Simulation summary

Task: estimate the r²SCAN ΔSCF on r²SCAN+rVV10 geometries result for a C atom (bonded to H and 2 C, and to 3 Mo of the surface; one of 2 alike) of intact adsorbed NiCp2 on clean Mo(110) (θ = 0.89 nm⁻²) (remark: not checked against measurements; partly dissociated, with a bond stretched by over 18%; at best metastable, as a reacted form is lower).
Answer: C 1s BE shift from C with 4 bonded H neighbors in CH4 vapor (WF of the adsorbate-free surface added) -1.76 eV, C 1s binding-energy shift excluding final-state relaxation, with the pre-adsorption surface work function added (reference: C bonded to 4 H in gas-phase CH4) 2.60 eV and final-state (FS) term of the C 1s CLS (ref. C bound to 4 H in CH4 gas, adsorbate-free surface WF added) -4.36 eV

Q: What does DD-r²SCAN give for a cadmium vacancy (VCd) in cubic cadmium telluride (μ_tot(q = 0) = 0 μB, μ_tot(q = -1) = 1 μB) (remark: one charge is never the lowest (negative U); one vibration describes it poorly; from an extrapolated curve; such barriers missed their lab check, and real ones can be far lower)?
A: The Marcus barrier height for electron trapping at the defect with charge 0 is 0.00 eV, the hole capture barrier Eb (classical, CCD, initial charge state q = -1) is 0.26 eV and the Marcus barrier for hole capture in charge state -1 is 0.09 eV.

Q: What does r²SCAN+rVV10 give for a single Ti adatom on 3%-biaxially-tensile-strained monolayer WSe2 (remark: this method missed its lab check on metal adatoms)?
A: The adsorption energy relative to the free atom (negative = bound) is -1.694 eV.

Q: What does HSE06 on r²SCAN geometries give for a recoiling Si atom in SiC [P63mc] (4H polytype, on one of the polytype's inequivalent sites, bonded to 4 C, 192-atom cell at 0 K, kicked about 3° off [0001], 3° from pointing at a bonded neighbour, on a line that passes 0.1 Å from the C atom 1.9 Å ahead, one trajectory after a recoil of 61.6 eV) (remark: not checked against measurements)?
A: The excess potential energy ΔE_pot over the pristine lattice at the trajectory's highest-energy snapshot is 47.23 eV.

Q: What does RPBE//rev-vdW-DF2 give for the surface reaction Ti(CH3)Cl3(ad) → Ti(CH2)Cl3(ad) + H(ad) on the Si termination of C54-TiSi2(111) in the presence of 5.9 preadsorbed I atoms per nm² (lateral cell area: 1.36 nm²) (remark: an adsorbed state may be short-lived; the layer has a lower arrangement that the search missed; the surface itself rearranges; the reactant is unbound in this method, so this means little)?
A: The activation energy from the adsorbed reactant is 2.67 eV.

Q: What does DFT-LDA give for Pca2₁ HfO2 with Mg on 3.12% and W on 3.12% of the cation sites (fully relaxed (zero stress), one Hf30MgWO64 SQS realization, single ferroelectric domain, Voigt axes 1 ∥ long lattice vector and 3 ∥ P counted from fluorite) (remark: not checked against measurements)?
A: The C44 is 92 GPa, the C55 is 97 GPa and the C66 is 137 GPa.

Q: What does HSE give for a complex of nitrogen substituting for oxygen and germanium substituting for zirconium (NO–GeZr) in baddeleyite (zirconium dioxide) (lowest-energy configuration for each charge state) (remark: not checked against measurements)?
A: The trace of the relaxation volume tensor for q = +1, EF at the VBM is -0.4 Å3, the relaxation volume (charge state +1, electron reservoir at the CBM) is -1.0 Å3, the change in formation energy per unit tensile biaxial strain in the (001) plane for charge state +1 with the Fermi level at the valence band maximum is 86 meV/% and the ∂E_form/∂ε for [100] uniaxial loading with free lateral relaxation, tensile strain positive, charge +1, Fermi energy at the VBM is 27 meV/%.

Task: estimate the r²SCAN result for Re [P63/mmc] (in tension along [10-10], other stresses relaxed) (remark: in r2SCAN the structure is unstable, or nearly so, even before it's strained).
Answer: volume change at 15% tensile strain 6.6 %, volume change at 17.5% tensile strain 7.9 %, volume change at 20% tensile strain 9.2 %, volume change at 22.5% tensile strain 10.5 %, volume change at 25% tensile strain 11.7 % and volume change at 27.5% tensile strain 12.8 %